DFT results

Task: estimate the DFT-r2SCAN result for rhombohedral Mn2GaC in R-3m.
Answer: electrons per atom (filled shells, C 2p) 3.4 and band centre from the Fermi level (filled shells, C 2p) -5.32 eV